{"compound": "bare TiN(100) surface versus an amorphous HfO2 surface with 6.7 OH per nm²", "system": "initial uptake of (cyclopentadienyl)tris(dimethylamido)zirconium with no inhibitor, p_precursor = 10 Pa", "method": "transition-state theory on optB88-vdW//r²SCAN+rVV10 (no better than guessing on published processes)", "remark": "r2SCAN+rVV10 missed its lab check on sticking probabilities; first steps on ideal surfaces, not a film's selectivity; one patch of a glass that a learned potential made; this approach missed its lab check on selectivity; uptake on HfO2 may be too high; uptake on TiN(100) may be too high", "log10 of the uptake rate on TiN(100) over that on HfO2 (150 °C)": 0.0, "log10 of the uptake rate on TiN(100) over that on HfO2 (250 °C)": 0.0, "log10 of the uptake rate on TiN(100) over that on HfO2 (350 °C)": -1.2}